Task: estimate the PBE0-D3(BJ)/SMD//B3LYP-D4 result for water attack on cluster-modeled ZrO2 (Zr(OH)3-OZr(OH)3) with Zr-O bond rupture in aqueous solution (6 further explicit waters, in pure water, hydrolysis) (remark: this method missed its lab check; the metal has fewer neighbors than in many solids, so may react far more easily than its film; the metal may hold too few waters; ωB97M-V's barriers on metals are below measured ones; forms with a further bridge, which can be much lower, were left out).
Answer: ΔG‡ at 25 °C (maximum rise in G from the reactants or any prior minimum) 36.4 kJ mol⁻¹ and log10 of the per-bond transition state theory rate in s⁻¹ at 25 °C in pure H2O 6.4

Task: estimate the r2SCAN meta-GGA result for an O atom (bonded to 2 Ga and 1 Zn; 3.59 Å from the defect) at an O vacancy with one H 2.5 Å away (charge -1; as H on metal; the missing O was bonded to 1 In and 2 Zn; the metals nearest to the vacant site are Zn at 1.2 Å, In at 1.9 Å, Zn at 2.8 Å, Ga at 3.1 Å and Ga at 3.4 Å) in amorphous InGaZnO4 of low density (5.24 g/cm³) (remark: not checked against measurements; a learned potential made the glass; metals trap two of the electrons, and in HSE06 such forms are almost never as stable as charge +1; without the cell's charged background, about 0.2 eV higher per unit of positive charge; with the core hole its sign may differ).
Answer: O 1s binding energy shift in the initial-state approximation, relative to the O mean in the pristine film 0.97 eV and initial-state O 1s core-level shift (CLS) from the same atom's binding energy in the pristine structure 0.52 eV

Task: estimate the r2SCAN with HSE06 band edges result for a Fe interstitial defect in wurtzite beryllium oxide (space group P63mc, #186) (remark: a lower state may be missing; a charge may not be stable; a further charge may be stable).
Answer: lowest stable charge state -4 e

Task: estimate the r2SCAN ΔSCF on HSE06 geometries result for an O atom (bonded to 1 Zn at 1.97 Å and 2 Hf at 2.00 to 2.18 Å; 3.5 Å from the defect's centre; 1.2 Å into the amorphous HfO2 from the interface) at an O vacancy (charge 0; 2.0 Å into the amorphous InGaZn4O7 from the interface) in a stack of amorphous HfO2 film on amorphous InGaZn4O7 (remark: atoms' shifts narrowly missed their lab check; one small model of the interface; includes a wider rearrangement of the stack; atoms move off their sites).
Answer: O 1s binding energy shift relative to the average inside the defect-free amorphous HfO2 0.07 eV

Q: What does r2SCAN meta-GGA give for an In atom (bonded to 6 O; 3.91 Å from the defect) at an O vacancy (charge 0; the missing O was bonded to 3 In; nearest metals In at 1.8 Å, In at 1.9 Å, In at 2.4 Å, Zn at 3.0 Å and In at 3.8 Å) in In-Zn-O in the amorphous phase (In:Zn at. ratio 5:1) (remark: not checked against measurements; a learned potential made the glass; with the core hole its sign may differ)?
A: The In 1s binding energy shift in the initial-state approximation, relative to the In mean in the pristine film is -0.15 eV and the initial-state In 1s core-level shift (CLS) from the same atom's binding energy in the pristine structure is -0.04 eV.

Q: What does transition-state theory on rev-vdW-DF2//r2SCAN+rVV10 give for the etch step (*N)3Si(NH2) + HF(g) → (*N)3SiF + NH3(g) (HF replacing NH2, with a neighbouring group of the surface as the proton's relay) on a-Si3N4 (NH2 areal density = 4.3 nm⁻², NH areal density = 4.3 nm⁻²) (at the Si that starts bonded to N at 1.73, N at 1.73, N at 1.79 and N at 1.79 Å, whose 1.73 Å bond breaks, 1.16 nm² cell) (remark: r2SCAN+rVV10 missed its lab check on barriers; a higher saddle may lie on the way; its edge-sharing tetrahedra may be unusually reactive; one patch of a glass that a learned potential made; one site of one small amorphous model; the surface is metastable, as it has a lower form)?
A: The base-10 logarithm of the reaction rate in s⁻¹ per unoccupied site, starting from the gaseous reactant at 1 Torr and 250 °C is -1.0, the base-10 logarithm of the reaction rate in s⁻¹ per unoccupied site, starting from the gaseous reactant at 1 Torr and 600 °C is 0.0, the log₁₀[k(25 °C)/s⁻¹] for reaction from the adsorbed complex is -8.8, the log₁₀[k(250 °C)/s⁻¹] for reaction from the adsorbed complex is 0.0 and the log₁₀[k(600 °C)/s⁻¹] for reaction from the adsorbed complex is 4.6.

Q: What does r2SCAN meta-GGA give for Hf on Al's site in theta-Al2O3 (space group C2/m) (on the Al site with 6 O neighbours at a mean 1.93 Å, net spin 0 μB at charge +1 and 1 μB at charge 0) (remark: this method missed its lab check)?
A: The (+/0) thermodynamic transition level above the valence band edge is 4.76 eV and the (+/0) thermodynamic transition level below the conduction band edge is 0.80 eV.

Q: What does PBEsol on HSE06 geometries give for C on Si's site next to S on O's site in alpha-quartz SiO2 (space group P3221) (charge +1, spin 1/2, about C1 symmetry)?
A: The total carbon spin population is 0.00 electrons, the total oxygen spin population is 0.16 electrons, the total sulfur spin population is 0.83 electrons and the total silicon spin population is 0.01 electrons.

Task: estimate the ωB97M-V//ωB97X-D3(BJ) result for the metathesis reaction Sn(CH3)Cl + Al(CH3)3 → Sn(CH3)2 + Al(CH3)2Cl in the gas phase (remark: not checked against measurements).
Answer: 298 K reaction enthalpy -8.8 kJ mol⁻¹, reaction Gibbs free energy (T = 100 °C, p = 1 bar) -9.5 kJ mol⁻¹, reaction Gibbs free energy (T = 200 °C, p = 1 bar) -9.7 kJ mol⁻¹, reaction Gibbs free energy (T = 300 °C, p = 1 bar) -9.8 kJ mol⁻¹ and reaction Gibbs free energy (T = 400 °C, p = 1 bar) -10.0 kJ mol⁻¹

Task: estimate the DD-RSH-CAM result for a W interstitial defect in Al3As4In (space group P-43m, #215) (an ordered alloy) (remark: a lower state may be missing; spin-orbit coupling matters here, and is left out; less sure for a partly filled d or f shell; a charge may not be stable; this method missed its lab check).
Answer: (3+/2+) thermodynamic transition level above the valence band edge 0.21 eV and (3+/2+) thermodynamic transition level below the conduction band edge 2.04 eV

Q: What does HISS give for an O vacancy with added N near the interface of amorphous SiO2 on amorphous InGaZnO4 (model 2) (1.2 Å into the amorphous InGaZnO4 from interface 1) (remark: one site in one model; the defect moves or rebonds away from this site; an unsure charge correction; its depth differs with its charge; the same calculation in HSE06 missed its lab check)?
A: The E(+4/+1) − EV, with EV of amorphous InGaZnO4 is 2.37 eV and the E(+4/0) − EV, with EV of amorphous InGaZnO4 is 2.39 eV.

Q: What does r2SCAN meta-GGA give for an In atom (bonded to 6 O; 3.72 Å from the defect) at an O vacancy (charge +2; the missing O was bonded to 2 In and 1 Ga; nearest metals Ga at 1.9 Å, In at 2.5 Å, In at 2.8 Å, In at 3.2 Å and In at 3.6 Å) in In-Ga-O in the amorphous phase (In:Ga at. ratio 2:1) (remark: such values missed their lab check, which had only other elements; a learned potential made the glass; includes a lasting rearrangement of the glass)?
A: The C_Q(¹¹⁵In) is -154 MHz and the quadrupolar asymmetry parameter ηQ is 0.40.

Task: estimate the RPBE result for Ni diffusion along the coincidence interface of Rh(111) with Ti-terminated TiN(111) (matched at 16:13 surface cells, rotated by 13.9°, TiN strained by -0.4% and -0.4%) (remark: the same calculation in r2SCAN missed its lab check; an idealized interface; metastable, as the host can rebuild around the defect).
Answer: segregation energy relative to the most stable site in bulk Rh (negative = favourable) -0.14 eV

Task: estimate the LAK on r2SCAN geometries result for a Zn atom (bonded to 4 O; 3.61 Å from the defect) at an O vacancy (charge 0; the missing O was bonded to 4 Zn; nearest metals Zn at 1.5 Å, Zn at 1.8 Å, Zn at 1.9 Å, Zn at 2.5 Å and Zn at 3.3 Å) in Ga-Zn-O in the amorphous phase (Ga:Zn at. ratio 1:5) (remark: such values missed their lab check; a learned potential made the glass).
Answer: ⁶⁷Zn NMR quadrupolar coupling parameter C_Q -10.8 MHz

Task: estimate the HISS result for a Si dangling bond (backed by three N) with B in place of the Si near the interface of SiO2 on Si3N4 (6.8 Å into the amorphous Si3N4 from interface 1) (remark: one site in one model; a metastable level in HSE06; the carrier is trapped on other atoms nearby; the same calculation in HSE06 missed its lab check).
Answer: E(-1/-2) − EV, with EV of amorphous Si3N4 3.20 eV

Task: estimate the HSE06-D3(BJ)//r2SCAN+rVV10 result for the reaction InCH3(g) + NH2* → NH(InH(CH3))* (insertion in a surface bond) at a surface Al atom on otherwise H-terminated AlN(0001) (H on three top atoms in four, a neighbouring Al bears H, 1.00 nm² cell) (remark: not checked against measurements; a higher saddle may lie on the way; a lower path may exist; the path was followed in a higher electronic state; the surface rearranged as it relaxed).
Answer: activation energy from the adsorbed state 3.10 eV, saddle-point energy relative to the separated reactants 0.42 eV and backward reaction barrier 1.93 eV

Q: What does LAK ΔSCF on r2SCAN geometries give for a Zn atom (neighbours O at 1.90, 1.91 and 1.94 Å; nearest metal In at 2.97 Å; 3.68 Å from the defect) at interstitial H (charge +1; as a hydroxyl; nearest metals Ga at 2.4 Å, In at 2.6 Å, In at 2.7 Å, Zn at 2.8 Å and In at 3.0 Å) in amorphous In-Ga-Zn-O (In:Ga:Zn = 3:1:1) (remark: not checked against measurements; a learned potential made the glass; without the cell's charged background, about 0.2 eV higher per unit of positive charge)?
A: The ΔBE(Zn 2p) relative to the Zn mean in the defect-free film is 0.45 eV.

Task: estimate the r2SCAN on r2SCAN+rVV10 geometries result for a surface O atom (bonded to H and 3 Y; 0.2 Å above the adsorbate-free surface's top heavy atom) beside reacted HBr (split into Br (on Y) and H (on O)) on bare bixbyite Y2O3(111) (coverage 0.52 per nm²) (remark: other products may be lower).
Answer: Bader charge on O in the ground state -1.42 e and final-state Bader charge of O, including the core-hole charge -0.86 e

Task: estimate the harmonic transition-state theory on rev-vdW-DF2 result for CH3CHC(ads) → CH2CHC(ads) + H(ads) on the Rh(100) surface (remark: this method missed its lab check on barriers).
Answer: lg(k_fwd/s⁻¹) at 200 °C 8.1, lg(k_fwd/s⁻¹) at 300 °C 8.9, lg(k_fwd/s⁻¹) at 400 °C 9.5 and log10 of the reverse rate coefficient in s⁻¹ per surface site at 300 °C, for unit coverages of the reacting species 7.6

Task: estimate the RPBE//r2SCAN+rVV10 result for the reaction S(g) → S(surface) on initially bare Mo(211), after adsorbing 16.5 S per nm² (0.97 nm² cell) (remark: r2SCAN+rVV10 missed its lab check; a rebuilt layer, which a real surface needn't reach; r2SCAN+rVV10's magnetism here may be an artefact).
Answer: integral reaction energy at this coverage, averaged from zero coverage -4.30 eV

Q: What does HSE06 hybrid DFT give for a vacancy of B next to interstitial H in BN (space group F-43m) (charge +1, spin 3/2, about C3v symmetry, nucleus: N with 1 H at 1.03 Å and 3 B at 1.56 Å, 2.78 Å from the atom with the most spin) (remark: a state with opposed spins is lower; not HSE06's ground state)?
A: The p-projected spin magnetization within the atom's PAW sphere is 0.066 electrons.

Q: What does r2SCAN with half a core hole give for an O atom (neighbours Ga at 1.84 Å (which has 4 O), Zn at 1.90 Å (3 O), Zn at 2.13 Å (4 O), In at 2.37 Å (6 O); 3.01 Å from the defect) at an O vacancy (charge +2; the missing O was bonded to 1 In, 1 Ga and 1 Zn; nearest metals Zn at 2.4 Å, In at 2.9 Å, Ga at 3.2 Å, Ga at 3.3 Å and Ga at 3.4 Å) in amorphous In-Ga-Zn-O (In:Ga:Zn = 1:3:2) (1 eV broadening, energy scale calibrated to ZnO's measured peak) (remark: such values missed their lab check; a learned potential made the glass)?
A: The oxygen K-edge XAS onset (0.25 Mb cross-section threshold) is 532.43 eV, the centroid energy of the O K-edge absorption spectrum between 528 and 548 eV is 538.74 eV, the location of the 1st of 2 maxima in the O K-edge absorption cross-section is 536.5 eV and the energy position of oxygen K-edge XANES peak 2 of 2 is 544.6 eV.

Task: estimate the DD-PBE0 on HSE06 geometries result for a pair made of substitutional Fe on the Ga site and substitutional N on the O site in β-gallium oxide (charge +1, spin 5/2, on the Ga site with 6 O at a mean 2.00 Å and the O site with 3 Ga at a mean 1.87 Å, about Cs symmetry, nucleus: Ga with 3 O at 1.83 to 1.86 Å and 1 N at 1.96 Å, 3.39 Å from the atom with the most spin, mean of 2 alike).
Answer: e²qQ/h for ⁶⁹Ga -21.2 MHz and net spin within the atom's Voronoi cell 0.004 electrons

Q: What does r2SCAN meta-GGA give for an In atom (neighbours O at 2.15, 2.16, 2.19 and 2.44 Å; nearest metal Zn at 3.03 Å; 1.8 Å from the defect) with the most spin in its sphere at an O vacancy with one H 3.0 Å away (charge 0; as H on metal; the missing O was bonded to 2 In and 2 Zn; the metals nearest to the vacant site are In at 1.8 Å, Zn at 2.1 Å, Zn at 2.1 Å, Zn at 2.5 Å and Zn at 3.4 Å) in amorphous In-Ga-Zn-O (In:Ga:Zn = 2:1:3) (remark: a learned potential made the glass; the structure isn't a minimum in HSE06; this form is never the stable one in HSE06)?
A: The s contribution to the local spin moment in the PAW sphere is 0.099 electrons, the p-projected spin density integrated over the atomic PAW sphere is 0.066 electrons and the local d spin magnetization in the PAW sphere is 0.006 electrons.

Task: estimate the ωB97M-V/SMD//B3LYP-D4 result for TS3 for Si–N cleavage in Si(NHSiH3)(NH2)2-NH2 (Si3N4 cluster model) by H3PO4 in water (3 further explicit waters, etchant at 1 mol/L, associative path; at this point: H transfer).
Answer: bond order (Wiberg) of the Si–N linkage to the departing fragment 0.64 and IAO charge on the leaving N -0.90 e

Q: What does LAK with a full core hole on r2SCAN geometries give for an O atom (neighbours Ga at 2.02 Å (which has 5 O), In at 2.08 Å (6 O), In at 2.14 Å (6 O), In at 2.64 Å (6 O)) in In-Ga-O in the amorphous phase (In:Ga at. ratio 3:1) (defect-free, quenched sample 5, 1 eV broadening, energy scale calibrated to ZnO's measured peak) (remark: not checked against measurements; a learned potential made the glass)?
A: The O K-edge σ_abs at peak 1 of 2 is 0.90 Mb and the O K-edge absorption cross section at the 2nd of 2 peaks is 0.83 Mb.

Q: What does r2SCAN meta-GGA give for an O atom (bonded to 3 In and 1 Zn; to 4 In without the defect; 2.43 Å from the defect) at an O vacancy holding two H (charge 0; as two H on metals; the missing O was bonded to 3 In; nearest metals In at 1.9 Å, In at 2.1 Å, In at 2.3 Å, In at 3.1 Å and Ga at 3.4 Å) in amorphous In-Ga-Zn-O (In:Ga:Zn = 2:1:1) (remark: such values missed their lab check; a learned potential made the glass)?
A: The C_Q(¹⁷O) is 4.70 MHz and the quadrupolar asymmetry parameter ηQ is 0.61.

Q: What does r2SCAN meta-GGA give for a Zn atom (bonded to 4 O; to 5 O without the defect; 2.36 Å from the defect) at an O vacancy (charge 0; the missing O was bonded to 1 Ga and 3 Zn; nearest metals Ga at 1.6 Å, Zn at 1.6 Å, Zn at 2.1 Å, Zn at 2.4 Å and Ga at 3.4 Å) in amorphous In-Ga-Zn-O (In:Ga:Zn = 1:3:6) (remark: not checked against measurements; a learned potential made the glass; with the core hole its sign may differ)?
A: The Zn 1s binding energy shift in the initial-state approximation, relative to the Zn mean in the pristine film is 0.07 eV and the initial-state Zn 1s core-level shift (CLS) from the same atom's binding energy in the pristine structure is 0.46 eV.

Task: estimate the RPBE result for BaTiO3 (barium titanate) (space group P4mm, #99) (tetragonal perovskite structure, in tension along [101], other stresses relaxed) (remark: in r2SCAN the structure is unstable, or nearly so, even before it's strained).
Answer: true axial stress σt under 1% tensile strain 0.15 GPa

Task: estimate the r2SCAN meta-GGA result for a regular Si-O bond near the interface of SiO2 on GaN(1-100) (1.3 Å into the amorphous SiO2 from interface 1, total charge 0, reaction: Si-O + HF → Si-F + H-O) (remark: one path at one site in one model; only H's modes are counted, with one too many at the saddle; not checked against measurements).
Answer: ZPE(TS) − ZPE(initial state), H isotope -0.041 eV, ΔE_ZPE‡ (forward, D) -0.029 eV, zero-point shift of the backward barrier, protium -0.065 eV, change in reverse barrier height due to zero-point energy, D case -0.046 eV, ZPE correction to the reaction energy (H) 0.023 eV and change in reaction energy due to zero-point energy, deuterated 0.017 eV

Task: estimate the r2SCAN+rVV10 result for the etch step (*Si)(*SiH)2SiH + H2O(g) → (*SiH)2SiH(OH) + *SiH (H2O breaking the Si-Si back bond) on H-terminated Si(110) (one H per surface Si atom) (1.25 nm² cell) (remark: the product has a lower form).
Answer: zero-point term in the energy of reaction, referenced to the separated reactants 0.00 eV

Q: What does TASK give for an As vacancy plus H close to the interface between Al2O3 and the cation-terminated (001) face of In0.5Ga0.5As (4.9 Å into the In0.5Ga0.5As from interface 1, the upper cation-terminated (001) face of In0.5Ga0.5As against Al2O3) (remark: one site in one model; shallow levels aren't counted)?
A: The stable charge from the valence band maximum to the conduction band minimum of In0.5Ga0.5As is 0.00 e.